{"compound": "InGeS3", "system": "Cd substituting for In in a sheet, 1 in 8", "method": "TM", "remark": "doubtful: it includes the strain energy of another functional's geometry", "ΔE_sub [eV]": 1.34}
{"compound": "ordered AgAlSe1.5Te0.5", "space_group": "No. 5", "system": "S_Te, site fraction 1/4", "method": "DFT (PBEsol)", "ΔE_sub [eV]": -0.88}
{"compound": "PtPdGe2S8", "space_group": "No. 12", "method": "r2SCAN+D3(BJ)", "formation enthalpy [eV atom⁻¹]": -0.44}
{"compound": "Zn4Cd2S3Te3", "space_group": "No. 156", "system": "Va_S[0] (next to 4 Zn), 48-atom simulation cell, with respect to the elemental phases", "method": "vdW-DF3-opt2", "remark": "doubtful: it includes the strain energy of another functional's geometry", "E_f [eV]": 3.15}
{"compound": "WV", "space_group": "No. 227", "method": "hybrid DFT (HSE06)", "theoretical E_g [eV]": 0.00}
{"compound": "AgY4", "space_group": "No. 139", "system": "Ag_i[0], calculated in a cell of 25 atoms", "method": "DFT (r2SCAN)", "mean density of states in a window of roughly ±0.4 eV centred on E_F [states/eV per atom]": 1.285}
{"compound": "Ag2InGaSeTe3", "space_group": "P1", "method": "MS0", "effective mass of electrons [mₑ]": 0.05}
{"compound": "AlZnCa6", "space_group": "No. 139", "system": "(100) facet, 13.2 Å slab", "method": "r2SCAN+rVV10", "vacuum work function [eV]": 3.02}
{"compound": "SnMn2F6", "space_group": "No. 162", "system": "(11-20) facet, 11.1 Å slab", "method": "DFT (PBEsol)", "theoretical E_g [eV]": 2.07}
{"compound": "Rb2TeN2", "space_group": "No. 15", "system": "C_N, site fraction 1/12", "method": "DFT (PBEsol)", "cell length a [angstrom]": 10.42, "unit-cell parameter b [angstrom]": 6.018, "c-axis lattice parameter [angstrom]": 10.42, "mean dopant–nearest-neighbour distance [angstrom]": 1.178, "change in cell volume per atom [%]": 0.372}
{"compound": "CaPtGeSi2", "space_group": "I4mm", "system": "(100) surface, 12.8 Å film", "method": "hybrid DFT (HSE06)", "theoretical E_g [eV]": 0.00}
{"compound": "Al3CuNb2", "space_group": "No. 194", "system": "Pd_Cu, x_Pd = 25%", "method": "DFT (r2SCAN)", "mean density of states in a window of roughly ±0.4 eV centred on E_F [states/eV per atom]": 0.345}
{"compound": "SnGe4Si", "space_group": "No. 6", "system": "Sb_Sn (next to 3 Ge and 1 Si), site fraction 1/4", "method": "hybrid DFT (HSE06)", "mean density of states in a window of roughly ±0.4 eV centred on E_F [states/eV per atom]": 0.175}
{"compound": "VMoC", "space_group": "P3m1", "system": "(11-20) surface, 7.4 Å film", "method": "DFT (r2SCAN)", "E_surf [J/m²]": 3.50}
{"compound": "NiCoFe5Mn", "space_group": "No. 71", "system": "Va_Ni[0], 32-atom simulation cell, with respect to the elemental phases", "method": "DFT (PBEsol)", "E_f [eV]": 1.74}
{"compound": "InSrBa2", "space_group": "No. 82", "method": "PET-OMat-S (machine-learned potential)", "wavenumber of the lowest-lying optical phonon at the Brillouin zone centre (negative if imaginary) [cm-1]": 24.26}
{"compound": "In2Mg3Ba3Ge", "space_group": "No. 189", "method": "mBEEF", "theoretical E_g [eV]": 0.00}
{"compound": "Al3Ru2", "space_group": "No. 139", "system": "Cu_Ru, site fraction 1/10", "method": "r2SCAN+rVV10", "mean density of states in a window of roughly ±0.4 eV centred on E_F [states/eV per atom]": 0.251}
{"compound": "FeSb2O6", "space_group": "P42/mnm", "system": "(100) surface, 4.7 Å film", "method": "hybrid DFT (HSE06)", "remark": "doubtful: it includes the strain energy of another functional's geometry", "E_surf [J/m²]": 1.29}
{"compound": "Ni4Pd", "system": "slab model of the (110) surface, roughly 9 Å in thickness, corresponding to a {100} face of the cubic parent", "method": "HISS", "remark": "doubtful: the run may have ended in a false, metastable or unconverged electronic or spin state", "net magnetic moment μ [μB/atom]": 0.78}
{"compound": "AgAu3Cu2Ga4", "space_group": "Amm2", "method": "r2SCAN+SOC", "mean density of states in a window of roughly ±0.4 eV centred on E_F [states/eV per atom]": 0.291}
{"compound": "MgCaGe", "space_group": "No. 62", "system": "(100) facet, 7.4 Å slab", "method": "DFT (PBEsol)", "E_surf [J/m²]": 0.91}
{"compound": "Ga6Pd2Ni2Ca", "space_group": "No. 38", "method": "OFR2", "mean density of states in a window of roughly ±0.4 eV centred on E_F [states/eV per atom]": 0.371, "mixing energy relative to CaPd4Ga6 and CaNi4Ga6 in the P-6m2 structure [meV atom⁻¹]": -5.893}
{"compound": "ReMo4S9Te", "space_group": "No. 8", "method": "DFT-LDA", "net magnetic moment μ [μB/atom]": 0.00}
{"compound": "Y3ScO6", "space_group": "R-3", "system": "Mo substituting for Y, 1 in 12", "method": "DFT (r2SCAN)", "theoretical E_LUMO − E_HOMO [eV]": 2.270}
{"compound": "B2NP", "space_group": "No. 26", "method": "HSE12", "theoretical E_g [eV]": 2.01}
{"compound": "SnHfSe4", "space_group": "No. 164", "system": "Ga_Sn, site fraction 1/6", "method": "r2SCAN+D3(BJ)", "remark": "doubtful: the moment doesn't fit the electron count, so bands are partly filled on this k-mesh", "total spin magnetic moment of the cell [μ_B]": 0.810, "largest on-site spin moment [μ_B]": 0.094}
{"compound": "Co2Yb", "space_group": "No. 227", "system": "Ni_Co, site fraction 1/16", "method": "DFT-LDA", "remark": "4f moments left out", "mean density of states in a window of roughly ±0.4 eV centred on E_F [states/eV per atom]": 1.387, "spin polarization ratio near the Fermi energy [%]": -46.30, "total spin magnetic moment of the cell [μ_B]": 12.21, "largest on-site spin moment [μ_B]": 0.939}
{"compound": "Zn2IrTi", "space_group": "No. 216", "system": "Ta_Ti, site fraction 1/8", "method": "DFT (r2SCAN)", "ΔE_sub [eV]": 0.65}
{"compound": "MnMgF4", "space_group": "No. 15", "system": "(001) facet, 3.6 Å slab", "method": "HISS", "theoretical E_g [eV]": 6.65}
{"compound": "Nb2MgS4", "space_group": "No. 58", "system": "H_i[0], 28-atom simulation cell, with respect to the elemental phases", "method": "DFT-LDA", "remark": "doubtful: it includes the strain energy of another functional's geometry", "E_f [eV]": 0.73}
{"compound": "Ga5InSr3Ba2", "space_group": "No. 187", "system": "Pb_Ga (3-fold site), site fraction 1/20", "method": "DFT-LDA", "remark": "doubtful: it includes the strain energy of another functional's geometry", "ΔE_sub [eV]": 0.07}